Calculated properties

PBEsol ΔSCF on r²SCAN+rVV10 geometries gives a Cl atom (bonded to Hf, and to 3 Ta of the surface; one of 2 alike) of intact adsorbed HfCl4 on bare (110)-oriented tantalum surface (adsorbed at an areal density of 0.81/nm²) (remark: its lab check passed, but had no case like this; partly dissociated, with a bond stretched by over 18%) a Cl 2p3/2 binding energy (referenced to the Fermi level, calibrated to one measured line) of 199.94 eV. PBE0-D3(BJ)/SMD//B3LYP-D4 gives the aqueous cleavage of the Sn-O bond of Sn(OH)2F-OSn(OH)3 (a cluster model of SnO2) by H3PO4 (3 further explicit waters, etchant at 1 mol/L, a path on which the metal first binds the new group) (remark: this method missed its lab check; the change with temperature is unreliable; rough, as its top isn't a saddle; the metal has fewer neighbors than in many solids, so may react far more easily than its film; the metal may hold too few waters; ωB97M-V's barriers on metals are below measured ones; forms with a further bridge, which can be much lower, were left out) a base-10 logarithm of the per-bond Eyring rate in s⁻¹ at 80 °C and an etchant concentration of 1 mol L⁻¹ of 4.9 and a base-10 logarithm of the per-bond Eyring rate in s⁻¹ at 160 °C and an etchant concentration of 1 mol L⁻¹ of 6.4. harmonic transition-state theory on rev-vdW-DF2 gives the reaction Ti(CH3)2Cp2* + H* → Ti(CH3)2(Cp)* + CpH* on Si/Ti-terminated Ti5Si3(0001) (remark: this method missed its lab check on barriers; the program warned about an electronic state; a much lower path may exist; only an estimate, as no saddle converged) a log10 of the site-normalized forward rate constant in s⁻¹ at unit coverages, 200 °C of -7.1, a log10 of the site-normalized forward rate constant in s⁻¹ at unit coverages, 300 °C of -3.7, a log10 of the site-normalized forward rate constant in s⁻¹ at unit coverages, 400 °C of -1.2 and a log10 of the reverse rate constant in s⁻¹ at 300 °C, per site at unit coverages of -13.8. LAK ΔSCF on r²SCAN geometries predicts that the nearest metal to an H on metal at interstitial H (charge -1) in a-InGaZnO (In:Ga:Zn = 3:1:2) (remark: not checked against measurements; a learned potential made the glass; without the cell's charged background, about 0.2 eV higher per unit of positive charge; some sites include a lasting rearrangement of the glass; most sites probably have a lower form) has a site-averaged In 3d CLS (10 In sites, site BE minus mean In BE in the defect-free film) of -0.08 eV, a lowest In 3d binding energy shift among 10 In sites with respect to the In average in the defect-free film of -0.46 eV, an In 3d chemical shift with respect to the average In 3d binding energy in the defect-free film, highest of 10 sites where that atom is indium of 0.21 eV, an In 3d XPS binding energy shift from the indium average of the defect-free film, mean of the 4 sites coordinated to 4 O and 1 H of 0.00 eV and an In 3d XPS binding energy shift from the indium average of the defect-free film, mean of the 6 sites coordinated to 5 O and 1 H of -0.14 eV. rev-vdW-DF2 predicts that P on N's site beside a vacancy of N in free-standing monolayer h-BN (remark: such values missed their lab check) has a transition level ε(+1/0) measured from the VBM of 1.02 eV, a Fermi-level position of the +1/0 charge-state transition, with the vacuum level as zero of -4.96 eV, a transition level ε(0/-1) measured from the VBM of 3.07 eV and a Fermi-level position of the 0/-1 charge-state transition, with the vacuum level as zero of -2.90 eV. PBE0-D3(BJ) on r²SCAN+rVV10 geometries gives the reaction Ge-Se + H2O → Ge-OH + H-Se of one molecule with one Ge-Se bond in amorphous GeSe2 (mean over 3 typical bonds) (remark: barely checked against measurements; a learned potential made the glass; probably about 0.2 eV too low, to judge by coupled cluster on molecules; at some sites a higher saddle may lie on the way) a TS energy (relative to the isolated molecule and bare glass) of 1.05 eV and a ΔE‡ relative to the molecule's lowest minimum beside the bond of 1.43 eV. r²SCAN ΔSCF predicts that an In atom (with a share of the trapped electrons; neighbours O at 2.15, 2.20, 2.33 and 2.57 Å; nearest metal In at 2.88 Å; 3.06 Å from the defect) at interstitial H (charge -1; as a hydroxyl; nearest metals Ga at 2.4 Å, Ga at 2.8 Å, Zn at 2.8 Å, In at 2.9 Å and In at 3.1 Å) in amorphous In-Ga-Zn oxide (In:Ga:Zn = 2:3:1) (remark: not checked against measurements; a learned potential made the glass; it may ionize in a larger cell; metals trap two of the electrons, and in HSE06 such forms are almost never as stable as charge +1; includes a lasting rearrangement of the glass; without the cell's charged background, about 0.2 eV higher per unit of positive charge) has an In 3d BE shift vs. mean In BE of the defect-free film of -0.64 eV. RPBE on rescaled r²SCAN geometries predicts that B bound to the Al vacancy in niobium trialuminide (NbAl3) (space group I4/mmm) (energetically preferred site on the Al sublattice) (remark: not checked against measurements) has a log10 of the vacancy concentration per host atom required to trap 50% of the B at 100 °C of -25.7, a log10 of the vacancy concentration per host atom required to trap 50% of the B at 400 °C of -15.0 and a log10 of the vacancy concentration per host atom required to trap 50% of the B at 800 °C of -10.0. r²SCAN with semicore states predicts that an O atom (bonded to 2 In and 2 Ga at 1.95 to 2.31 Å) in amorphous In-Ga oxide (In:Ga = 2:1) (defect-free, quenched sample 5) (remark: such values missed their lab check; a learned potential made the glass) has a ¹⁷O C_Q of 3.11 MHz. ωB97X-D3(BJ) gives gas-phase ligand exchange between NiHCl and AlH3 to form NiH2 and AlH2Cl (remark: a ground state's spin is unsure) a new Ni–H bond length in the first product of 1.54 Å, a Ni-H Mayer BO (bond formed, product 1) of 0.93 and a net atomic charge of Ni in the first product by Hirshfeld partitioning of 0.29 e. ωB97M-V//r²SCAN+rVV10 gives the ligand transfer O* + PCl3 → O-PCl2* + Cl*, which hands Cl to a top Zr atom (originally bonded to 6 O) on bare monoclinic ZrO2(-111) (1.33 nm² cell) (remark: not checked against measurements; a higher saddle may lie on the way; a lower path may exist; other bonds change too; the saddle may be that of another motion) a forward barrier measured from an intermediate of 1.43 eV, a transition-state energy relative to the separated reactants of 0.30 eV, a backward barrier from an intermediate of 3.57 eV and an overall barrier (largest rise from any state to a later one) of 1.43 eV. PBEsol ΔSCF on r²SCAN+rVV10 geometries gives a surface O atom (bonded to H and Ti, and to Ti of the adsorbate; 0.4 Å above the adsorbate-free surface's top heavy atom) beside the adsorbed product of the step O-H* + Ti(OMe)4 → O-Ti(OMe)3* + MeOH on hydroxylated anatase TiO2(001), with 4.7 terminal OH per nm² (coverage 0.78 per nm²) (remark: its lab check passed, but had no case like this; the real surface's full reconstruction is left out; the product may have lower forms) a binding energy E_b of the oxygen 1s level with respect to the vacuum level of the surface without adsorbates (calibrated to one measured line) of 537.63 eV and a ΔBE(O 1s) vs. the substrate peak of 1.94 eV. HSE06 on r²SCAN geometries predicts that an O vacancy holding one H (charge 0; with one electron trapped on metals) in amorphous In-Zn oxide (In:Zn = 1:3) (remark: not checked against measurements; a learned potential made the glass; such forms are almost never the stable ones; most sites may ionize in a larger cell; some sites aren't minima in HSE06) has a square root of the second central moment of the full In, Ga and H EPR hyperfine pattern (mean over 4 sites) of 180.8 mT, a narrowest overall EPR linewidth (standard deviation) from In, Ga and H hyperfine interactions across 4 sites of 13.7 mT, a maximum standard deviation of the full EPR spectrum due to In, Ga and H hyperfine coupling among 4 sites of 486.8 mT and a site-to-site variability (1σ) of the overall EPR envelope width, taken as a standard deviation, from In, Ga and H hyperfine structure (4 sites) of 209.5 mT. HSE06 predicts that a V_O–La complex (2 La in place of 2 Hf adjacent to the vacancy) near the HfO2/SiO2 interface (both amorphous) (a-HfO2 side of interface 1, d = 1.2 Å) (remark: one site in one model; this method missed its lab check) has an isotropic 139La hyperfine splitting constant of the atom bearing the most spin density, in the -1 charge state of 311.9 MHz. r²SCAN on HSE06 geometries predicts that the barium-niobium pair (Ba_Hf–Nb_Hf) in baddeleyite-type hafnium(IV) oxide (charge -2, spin 1/2, about C1 symmetry, nucleus: Ba with 7 O at 2.37 to 2.59 Å, part of the defect, 3.34 Å from the atom with the most spin) (remark: the sign means little, as η is near 1) has a ¹³⁷Ba quadrupole coupling constant C_Q of -87.9 MHz. binary-encounter-Bethe (BEB) theory on G0W0 levels//ωB97X-D3(BJ) predicts that gaseous SFBr (name: bromofluorosulfur) (remark: not checked against measurements) has a total ionization cross section at an incident electron energy of 10 eV of 0.0510 Å², a total ionization cross section at an incident electron energy of 12 eV of 0.375 Å², a total ionization cross section at an incident electron energy of 15 eV of 1.43 Å², a total ionization cross section at an incident electron energy of 20 eV of 3.26 Å², a total ionization cross section at an incident electron energy of 30 eV of 5.89 Å² and a total ionization cross section at an incident electron energy of 50 eV of 8.03 Å². rev-vdW-DF2 with HSE06 band edges gives zinc on the cadmium site in cubic cadmium(II) telluride (Δμ_i = 0 for all elements, relative to the elemental phases) (remark: not checked against measurements) a formation energy (E_F = E_g/2) of -0.08 eV and a ground-state defect charge for E_F − E_V = E_g/2 of 0.00 e. r2SCAN gives S on C's site next to interstitial F in 4H-SiC (space group P63mc) (in its lowest form at each charge) (remark: not checked against measurements) a transition level ε(+1/0) measured from the VBM of 2.29 eV, a d(E_T − E_V)/dp, +1/0 level of 2 meV/GPa and a pressure coefficient of the (+1/0) transition level relative to the conduction band, as depth below the CBM of 1 meV/GPa. DD-r²SCAN predicts that the bismuth-carbon pair (Bi_Si–C_i) in diamond cubic elemental silicon (space group Fd-3m) (total magnetic moment 1 μB for q = 0 and 0 μB for q = -1) (remark: such values missed their lab check) has a Franck–Condon relaxation energy in charge state 0 after a vertical transition from charge state -1 of 0.10 eV, a dimensionless Huang–Rhys coupling constant S for the defect relaxing in charge state 0 from its charge -1 geometry of 3.5, an effective vibrational energy ħΩ of the charge 0 state along the 0/-1 configuration coordinate of 27 meV, a Franck–Condon relaxation energy in charge state -1 after a vertical transition from charge state 0 of 0.09 eV, a dimensionless Huang–Rhys coupling constant S for the defect relaxing in charge state -1 from its charge 0 geometry of 3.4 and an effective vibrational energy ħΩ of the charge -1 state along the 0/-1 configuration coordinate of 27 meV. HSE06-D3(BJ)//r²SCAN+rVV10 gives the reaction NH2* + H2S → SH* + NH3 (surface group's replacement) on amorphous Si2N2O with 1.7 NH2, 3.4 OH and 3.4 NH per nm² (1.18 nm² cell) (remark: not checked against measurements; a higher saddle may lie on the way; its edge-sharing tetrahedra may be unusually reactive; one patch of a glass that a learned potential made) an E_act (adsorbed reactants → TS) of 0.51 eV and a transition-state energy relative to the separated reactants of 0.03 eV. LDA predicts that HfO2 in the polar orthorhombic Pca2_1 structure with La replacing 3.12% and Y replacing 3.12% of the cations, charge-balanced by vacancies on 1.56% of the O sites (σ = 0, Hf30LaYO63 SQS (one configuration), monodomain, direction 1 = longest axis, direction 3 = +P defined from the fluorite structure) (remark: not checked against measurements) has an elastic stiffness constant C11 of 404 GPa, an elastic stiffness constant C22 of 384 GPa, an elastic stiffness constant C33 of 378 GPa, an elastic stiffness constant C23 of 129 GPa, an elastic stiffness constant C13 of 129 GPa and an elastic stiffness constant C12 of 161 GPa. binary-encounter-Bethe (BEB) theory on G0W0 levels//ωB97X-D3(BJ) predicts that gaseous SnMe3(SiMe3) (name: trimethyl(trimethylsilyl)tin) (remark: not checked against measurements) has an E(σ_max) for electron-impact ionization of 66 eV. harmonic transition-state theory on RPBE//rev-vdW-DF2 gives the dissociation of adsorbed N2H4 into 2 adsorbed NH2 on Ru(10-15) with 5.9 preadsorbed C2H5 per nm² (simulation cell of 1.35 nm² in the surface plane) (remark: the layer has a lower arrangement that the search missed; the layer rearranges into a higher form than its reference, and a lower one may exist; the search may have missed a lower arrangement of the layer) a log10 of the reverse rate constant in s⁻¹ at 300 °C, per site at unit coverages of -9.3. PBE0-D3(BJ)//ωB97X-D3(BJ) gives the product complex for the gas-phase ligand-exchange reaction Ta(CH3)3Cl2 + Zn(C2H5)2 → Ta(C2H5)(CH3)2Cl2 + Zn(C2H5)(CH3) (in the singlet electronic state) (remark: not checked against measurements) an enthalpy minus the summed enthalpies of the isolated reactants, all at 298 K of -30.5 kJ mol⁻¹. r2SCAN predicts that a Ga atom (bonded to 4 O; 3.55 Å from the defect) at an O vacancy holding one H (charge -1; as H on metal; the missing O was bonded to 2 Ga and 1 Zn; nearest metals Ga at 1.5 Å, Ga at 1.5 Å, Zn at 2.0 Å, Zn at 3.8 Å and In at 3.8 Å) in non-crystalline InGaZnO4 (remark: not checked against measurements; a learned potential made the glass; metals trap two of the electrons, and in HSE06 such forms are almost never as stable as charge +1; without the cell's charged background, about 0.2 eV higher per unit of positive charge; with the core hole its sign may differ) has a Ga 1s BE shift (initial state only) vs. mean Ga BE of the defect-free film of 0.30 eV and a Ga 1s binding energy shift in the initial-state approximation, relative to the same atom without the defect of -0.04 eV. ωB97X-D3(BJ) predicts that the pre-reaction complex of the gas-phase protolysis NbF2I3 + HI → NbFI4 + HF (in the singlet electronic state) has a Nb-F bond length (bond that breaks during the reaction) of 1.86 Å, a Nb–F Mayer BO (bond cleaved in the reaction) of 1.00, a H-I bond length (bond that breaks during the reaction) of 1.62 Å, a H–I Mayer BO (bond cleaved in the reaction) of 0.95, a r(Nb–I) for the bond made in the reaction of 2.99 Å and a MBO(Nb–I) for the bond formed during the reaction of 0.47. r2SCAN gives a Ga atom (bonded to 4 O; 3.00 Å from the defect) at an O vacancy with one H 2.4 Å away (charge -1; as H on metal; the missing O was bonded to 3 Ga; the metals nearest to the vacant site are Ga at 1.5 Å, Ga at 1.7 Å, Ga at 2.1 Å, Ga at 3.1 Å and Zn at 3.4 Å) in gallium zinc oxide (amorphous, 5 Ga per 1 Zn) (remark: such values missed their lab check; a learned potential made the glass; metals trap two of the electrons) a nuclear quadrupole coupling constant C_Q of ⁷¹Ga of -18.8 MHz and an asymmetry parameter η of the electric field gradient tensor of 0.71. ωB97M-V//ωB97X-D3(BJ) gives the gas-phase ligand exchange MoHCp(CO)3 + SiH3N(CH3)2 → Mo(N(CH3)2)Cp(CO)3 + SiH4 a ratio of the Eckart tunneling-corrected to the uncorrected rate constant for the highest TS at 100 °C of 1, a ratio of the Eckart tunneling-corrected to the uncorrected rate constant for the highest TS at 200 °C of 1, a ratio of the Eckart tunneling-corrected to the uncorrected rate constant for the highest TS at 300 °C of 1 and a ratio of the Eckart tunneling-corrected to the uncorrected rate constant for the highest TS at 400 °C of 1. DD-PBE0 on HSE06 geometries gives the cadmium-germanium pair (Cd_Ga–Ge_Ga) in wurtzite gallium mononitride (charge +1, spin 1/2, about C1 symmetry, nucleus: Ga with 4 N at 1.92 to 1.97 Å, 1.94 Å from the atom with the most spin) (remark: the isotropic part lacks core polarization) a ⁶⁹Ga isotropic hyperfine coupling of -84.6 MHz and an anisotropic part (A∥ − a_iso)/2 of the ⁶⁹Ga hyperfine interaction of 1.59 MHz. r²SCAN+rVV10 gives the band of the bend of CH bonded to two C and Ir (mixed with the C-C stretch of CH bonded to two C and Ir; the 4th highest in wavenumber of 5 such; 4 modes per cell) at the reacting site before the step C5H5* + H* → CpH (earlier: CpH dissociates at a bond to H) on Ir(111) with no preadsorbed species (lateral cell size 1.0 nm²) (remark: such values missed their lab check in r2SCAN+rVV10) a harmonic wavenumber of the lowest mode in the band of 929 cm-1 and a max. harmonic freq. in the band of 970 cm-1. RPBE on rescaled rev-vdW-DF2 geometries predicts that the IrSi(011) slab with one Nb atom substituted at the Ir site 0.6 Å below its Si-terminated surface (b < a < c setting) (remark: the same calculation in rev-vdW-DF2 missed its lab check on pure metals) has a Nb_Ir defect formation energy with chemical potentials from solid Nb and solid Ir of 1.15 eV and an energy of the impurity at this site relative to the same kind of site 3.5 Å deep (negative means more stable here) of 0.42 eV. harmonic transition-state theory on r²SCAN+rVV10//rev-vdW-DF2 gives the bond-breaking step MoO2F2* → MoO2F* + F* on aluminum-precovered molybdenum (110), 14.3 Al nm⁻² (simulation cell of 1.12 nm² in the surface plane) (remark: the same calculation in rev-vdW-DF2 missed its lab check on clean surfaces' barriers; an adsorbed state may be short-lived; it may split as it lands; may be too fast, as any rise to the separated fragments isn't counted) a log10(k_f/s⁻¹) at 200 °C of 12.3, a log10(k_f/s⁻¹) at 300 °C of 12.3 and a log10(k_f/s⁻¹) at 400 °C of 12.4.